orthorhombic Sc4TeS2 in No. 63
functional: r²SCAN
elongation of the crystal's equilibrium form: 1.17
flatness of the equilibrium crystal habit: 1.06
Wulff area fraction of the main facet family: 57 %
weighted surface energy of the Wulff shape: 0.786 J/m^2
formation energy of a 5-nanometer particle: -1.449 eV per atom
Wulff shape sphericity Ψ: 0.88

orthorhombic Sc5Si2Sb2 in No. 64
functional: r2SCAN+rVV10
elongation of the crystal's equilibrium form: 1.01
flatness of the equilibrium crystal habit: 1.385
Wulff area fraction of the main facet family: 36 %
weighted surface energy of the Wulff shape: 1.21 J/m^2
formation energy of a 5-nanometer particle: -0.784 eV per atom
Wulff shape sphericity Ψ: 0.90

monoclinic Pd5BaSi12 in No. 12
functional: r²SCAN
elongation of the crystal's equilibrium form: 1.03
flatness of the equilibrium crystal habit: 1.236
Wulff area fraction of the main facet family: 21 %
weighted surface energy of the Wulff shape: 0.95 J/m^2
formation energy of a 5-nanometer particle: -0.143 eV per atom
Wulff shape sphericity Ψ: 0.95

rhombohedral Tb4P3 in No. 166
functional: r2SCAN+D4
elongation of the crystal's equilibrium form: 1
flatness of the equilibrium crystal habit: 1.17
weighted surface energy of the Wulff shape: 0.96 J/m^2
formation energy of a 5-nanometer particle: -1.378 eV per atom

orthorhombic MoZrGe in No. 62
functional: r2SCAN+rVV10
elongation of the crystal's equilibrium form: 1.04
flatness of the equilibrium crystal habit: 1.01
Wulff area fraction of the main facet family: 26.6 %
weighted surface energy of the Wulff shape: 2.39 J/m^2
formation energy of a 5-nanometer particle: -0.342 eV per atom
Wulff shape sphericity Ψ: 0.95

rhombohedral RuY6O12 in No. 148
functional: r²SCAN
elongation of the crystal's equilibrium form: 1
flatness of the equilibrium crystal habit: 1.07
Wulff area fraction of the main facet family: 72 %
weighted surface energy of the Wulff shape: 0.89 J/m^2
formation energy of a 5-nanometer particle: -3.172 eV per atom
Wulff shape sphericity Ψ: 0.845

rhombohedral Co8Zr3Li in No. 160
functional: r²SCAN
elongation of the crystal's equilibrium form: 1
flatness of the equilibrium crystal habit: 1.04
Wulff area fraction of the main facet family: 26 %
weighted surface energy of the Wulff shape: 2.20 J/m^2
formation energy of a 5-nanometer particle: 0.073 eV per atom
Wulff shape sphericity Ψ: 0.97

trigonal CrSmTeO6 in No. 163
functional: r2SCAN+U
elongation of the crystal's equilibrium form: 1
flatness of the equilibrium crystal habit: 1.15
Wulff area fraction of the main facet family: 38 %
weighted surface energy of the Wulff shape: 1.32 J/m^2
formation energy of a 5-nanometer particle: -2.260 eV per atom
Wulff shape sphericity Ψ: 0.96

monoclinic ZrCu2Ba2S5 in No. 12
functional: r²SCAN
elongation of the crystal's equilibrium form: 1.73
flatness of the equilibrium crystal habit: 1.14
Wulff area fraction of the main facet family: 53 %
weighted surface energy of the Wulff shape: 0.41 J/m^2
formation energy of a 5-nanometer particle: -1.599 eV per atom
Wulff shape sphericity Ψ: 0.82

orthorhombic Ta2S in No. 57
functional: r²SCAN
elongation of the crystal's equilibrium form: 1.6
flatness of the equilibrium crystal habit: 1.472
Wulff area fraction of the main facet family: 46 %
weighted surface energy of the Wulff shape: 1.03 J/m^2
formation energy of a 5-nanometer particle: -0.537 eV per atom
Wulff shape sphericity Ψ: 0.79

cubic Co21B6Sb2 in No. 225
functional: r²SCAN
elongation of the crystal's equilibrium form: 1
flatness of the equilibrium crystal habit: 1
weighted surface energy of the Wulff shape: 2.02 J/m^2
formation energy of a 5-nanometer particle: 0.080 eV per atom
Wulff shape sphericity Ψ: 0.93

monoclinic Sn3MgBa3 in No. 12
functional: r2SCAN+rVV10
elongation of the crystal's equilibrium form: 1.07
flatness of the equilibrium crystal habit: 1.474
Wulff area fraction of the main facet family: 34 %
weighted surface energy of the Wulff shape: 0.61 J/m^2
formation energy of a 5-nanometer particle: -0.591 eV per atom
Wulff shape sphericity Ψ: 0.90

Ti6AlSn in P-6m2
functional: r²SCAN
elongation of the crystal's equilibrium form: 1.04
flatness of the equilibrium crystal habit: 1
weighted surface energy of the Wulff shape: 1.93 J/m^2
formation energy of a 5-nanometer particle: -0.036 eV per atom
Wulff shape sphericity Ψ: 0.95

B2 AlIr
functional: r²SCAN
elongation of the crystal's equilibrium form: 1
flatness of the equilibrium crystal habit: 1
weighted surface energy of the Wulff shape: 1.99 J/m^2
formation energy of a 5-nanometer particle: -0.819 eV per atom
Wulff shape sphericity Ψ: 0.92

hexagonal In3Co2Hf3 in No. 189
functional: r²SCAN
elongation of the crystal's equilibrium form: 1.12
flatness of the equilibrium crystal habit: 1
Wulff area fraction of the main facet family: 44 %
weighted surface energy of the Wulff shape: 1.634 J/m^2
formation energy of a 5-nanometer particle: -0.099 eV per atom
Wulff shape sphericity Ψ: 0.95

orthorhombic Fe5B2 in No. 65
functional: r²SCAN
elongation of the crystal's equilibrium form: 1.052
flatness of the equilibrium crystal habit: 1.01
Wulff area fraction of the main facet family: 32 %
weighted surface energy of the Wulff shape: 2.70 J/m^2
formation energy of a 5-nanometer particle: 0.020 eV per atom
Wulff shape sphericity Ψ: 0.95

monoclinic IrBiO4 in No. 14
functional: r²SCAN
elongation of the crystal's equilibrium form: 1.27
flatness of the equilibrium crystal habit: 1.432
Wulff area fraction of the main facet family: 41 %
weighted surface energy of the Wulff shape: 0.71 J/m^2
formation energy of a 5-nanometer particle: -0.935 eV per atom
Wulff shape sphericity Ψ: 0.86

orthorhombic AlPd4Si in No. 62
functional: r²SCAN
elongation of the crystal's equilibrium form: 1.02
flatness of the equilibrium crystal habit: 1.011
Wulff area fraction of the main facet family: 29 %
weighted surface energy of the Wulff shape: 1.55 J/m^2
formation energy of a 5-nanometer particle: -0.546 eV per atom
Wulff shape sphericity Ψ: 0.96

monoclinic CsCO2N5 in No. 15
functional: r²SCAN
remark: with most of the surface rearranged
elongation of the crystal's equilibrium form: 1.32
flatness of the equilibrium crystal habit: 1.33
Wulff area fraction of the main facet family: 43 %
weighted surface energy of the Wulff shape: 0.10 J/m^2
formation energy of a 5-nanometer particle: -0.134 eV per atom
Wulff shape sphericity Ψ: 0.85

monoclinic ZrHf3O in No. 8
functional: r²SCAN
elongation of the crystal's equilibrium form: 1.02
flatness of the equilibrium crystal habit: 1.033
weighted surface energy of the Wulff shape: 1.92 J/m^2
formation energy of a 5-nanometer particle: -0.859 eV per atom
Wulff shape sphericity Ψ: 0.94

monoclinic Bi2AsSe2 in No. 12
functional: r2SCAN+D4
elongation of the crystal's equilibrium form: 1.02
flatness of the equilibrium crystal habit: 1.8
Wulff area fraction of the main facet family: 41 %
weighted surface energy of the Wulff shape: 0.42 J/m^2
formation energy of a 5-nanometer particle: -0.182 eV per atom
Wulff shape sphericity Ψ: 0.86

6H-IrSrO3
functional: r²SCAN
elongation of the crystal's equilibrium form: 1.26
flatness of the equilibrium crystal habit: 1.053
Wulff area fraction of the main facet family: 18 %
weighted surface energy of the Wulff shape: 1.14 J/m^2
formation energy of a 5-nanometer particle: -1.695 eV per atom
Wulff shape sphericity Ψ: 0.95

orthorhombic Sn3Hg5Ba2 in No. 72
functional: r2SCAN+rVV10
elongation of the crystal's equilibrium form: 1.01
flatness of the equilibrium crystal habit: 1.07
weighted surface energy of the Wulff shape: 0.656 J/m^2
formation energy of a 5-nanometer particle: -0.329 eV per atom
Wulff shape sphericity Ψ: 0.95

Fe7Ni5 in Cmmm
functional: r²SCAN
elongation of the crystal's equilibrium form: 1.02
flatness of the equilibrium crystal habit: 1.018
weighted surface energy of the Wulff shape: 2.37 J/m^2
formation energy of a 5-nanometer particle: 0.176 eV per atom
Wulff shape sphericity Ψ: 0.95

orthorhombic ZnY3N in No. 62
functional: r²SCAN
elongation of the crystal's equilibrium form: 1.01
flatness of the equilibrium crystal habit: 1.02
Wulff area fraction of the main facet family: 28 %
weighted surface energy of the Wulff shape: 1.36 J/m^2
formation energy of a 5-nanometer particle: -0.749 eV per atom
Wulff shape sphericity Ψ: 0.95

tetragonal Zr2Hf2O in No. 123
functional: r²SCAN
elongation of the crystal's equilibrium form: 1.02
flatness of the equilibrium crystal habit: 1
weighted surface energy of the Wulff shape: 1.798 J/m^2
formation energy of a 5-nanometer particle: -0.893 eV per atom
Wulff shape sphericity Ψ: 0.94

orthorhombic NiHf3N in No. 63
functional: r²SCAN
elongation of the crystal's equilibrium form: 1.07
flatness of the equilibrium crystal habit: 1.01
Wulff area fraction of the main facet family: 35 %
weighted surface energy of the Wulff shape: 2.274 J/m^2
formation energy of a 5-nanometer particle: -0.801 eV per atom
Wulff shape sphericity Ψ: 0.94

hexagonal InY4N3 in No. 194
functional: r²SCAN
elongation of the crystal's equilibrium form: 1.1
flatness of the equilibrium crystal habit: 1
weighted surface energy of the Wulff shape: 1.45 J/m^2
formation energy of a 5-nanometer particle: -1.392 eV per atom
Wulff shape sphericity Ψ: 0.95
relative area of the {0001} form in the equilibrium morphology: 10.4 %

trigonal TiLi2O2F in No. 164
functional: r²SCAN
elongation of the crystal's equilibrium form: 1
flatness of the equilibrium crystal habit: 1.028
weighted surface energy of the Wulff shape: 0.80 J/m^2
formation energy of a 5-nanometer particle: -2.880 eV per atom
Wulff shape sphericity Ψ: 0.82

monoclinic InIrBa3 in No. 14
functional: r2SCAN+rVV10
remark: with most of the surface rearranged
elongation of the crystal's equilibrium form: 1.16
flatness of the equilibrium crystal habit: 1.018
Wulff area fraction of the main facet family: 36 %
weighted surface energy of the Wulff shape: 0.50 J/m^2
formation energy of a 5-nanometer particle: -0.163 eV per atom
Wulff shape sphericity Ψ: 0.91

Hf4N3 in R3m
functional: r²SCAN
elongation of the crystal's equilibrium form: 1.11
flatness of the equilibrium crystal habit: 1
Wulff area fraction of the main facet family: 53 %
weighted surface energy of the Wulff shape: 2.004 J/m^2
formation energy of a 5-nanometer particle: -1.428 eV per atom
Wulff shape sphericity Ψ: 0.92

orthorhombic Fe4Zr3Si4 in No. 71
functional: r²SCAN
elongation of the crystal's equilibrium form: 1.04
flatness of the equilibrium crystal habit: 1.116
Wulff area fraction of the main facet family: 41 %
weighted surface energy of the Wulff shape: 2.02 J/m^2
formation energy of a 5-nanometer particle: -0.386 eV per atom
Wulff shape sphericity Ψ: 0.95